DFT results

BiSb5Te9, two-dimensional (2D) nanosheet by revPBE -> electron affinity 4.28 eV
TiSiC2 (P3m1, No. 156), -2.4% axial strain in the [1-100] direction by PBE -> volume 11.7 Å3/atom
CuTlO2 (R-3m, No. 166) by r2SCAN (remark: doubtful) -> electronic DOS in a window of about ±0.2 eV centered on the Fermi energy 0.208 states/eV per atom
Ge3Si3N8 (Pm, No. 6) by PBEsol -> calculated smallest valence-to-conduction band gap at the same k-point 3.153 eV
SrPbHf2O6 (P4/mmm, No. 123) by vdW-DF-cx -> ΔHf -3.21 eV atom⁻¹
Rb2O6IBr (R3m, No. 160), (10-10) in-plane biaxial strain of +0.5% by r2SCAN -> cell parameter along the c axis 16.13 Å, ρ 4.227 g/cc, average nearest-neighbour interatomic distance 2.005 Å, shortest I–neighbor distance in the first coordination shell 1.809 Å, d_max from I to its first coordination shell 1.809 Å
CoCuMo2 (P4/mmm, No. 123), constrained to the CoCuAl2 lattice by LDA -> net spin moment 0.00 μB per atom
Zr4C3N (R-3m) by PBEsol -> volume 12.5 Å3/atom
cubic perovskite BiAlO3 (Pm-3m), on the lattice of BiFeO3 by TPSS -> calculated smallest valence-to-conduction band gap at the same k-point 1.968 eV
Pb2GeS2Se (P3m1, No. 156) by PET-OMAD-S (machine-learned potential) -> ΔHf -0.43 eV atom⁻¹
RuCS (Pmn21, No. 31), ε_biax = -3.6% in the (100) plane, all other strains zero by PBEsol -> electronic DOS in a window of about ±0.2 eV centered on the Fermi energy 0.249 states/eV per atom
Cd2HgSTe2 (Imm2, No. 44), +1.6% axial strain in the [001] direction by Stillinger-Weber (force field) -> strain-induced change in total energy 1.046 meV atom⁻¹, longitudinal stress in uniaxial tension (+) or compression (−) 0.691 GPa